An In atom (neighbours O at 2.12, 2.15, 2.19, 2.26 and 2.32 Å; nearest metal Zn at 3.04 Å; 2.18 Å from the defect) with the most spin in its sphere at an O vacancy (charge +1; the missing O was bonded to 2 In and 3 Zn; nearest metals Zn at 1.9 Å, In at 2.2 Å, Zn at 2.4 Å, Zn at 2.6 Å and In at 2.6 Å) in amorphous In-Zn oxide (In:Zn = 1:1) was studied in LAK on r2SCAN geometries (remark: a learned potential made the glass; it may ionize in a larger cell; this form is never the stable one in HSE06), where its atomic s spin population ρs in the PAW sphere equals 0.062 electrons, its p spin population ρp inside the atom's PAW sphere equals 0.054 electrons and its l = 2 spin population in the atom's PAW augmentation sphere equals 0.008 electrons.

An O atom (bonded to 1 Ga and 2 Zn; to 1 In, 1 Ga and 1 Zn without the defect; 2.39 Å from the defect) at an O vacancy (charge +2; the missing O was bonded to 2 In and 2 Zn; nearest metals Zn at 1.8 Å, Zn at 2.1 Å, In at 2.3 Å, In at 2.7 Å and Ga at 3.3 Å) in amorphous In-Ga-Zn oxide (In:Ga:Zn = 2:1:1) was studied in r2SCAN (remark: not checked against measurements; a learned potential made the glass; includes a lasting rearrangement of the glass; without the cell's charged background, about 0.2 eV higher per unit of positive charge; with the core hole its sign may differ), where its initial-state O 1s binding energy relative to the average for oxygen in the defect-free film equals 0.06 eV and its initial-state ΔBE(O 1s) vs. the same atom without the defect equals 0.00 eV.